Computed values

Within r2SCAN+rVV10, Fm-3m MgS(100) on C2/m SrBi2O4(100) is found to have a work per unit area to separate the interface into two free surfaces of 0.340 J/m2, a shortest interatomic distance across the interface of 2.10 angstrom and an interface dipole potential step ΔV of 1.47 eV.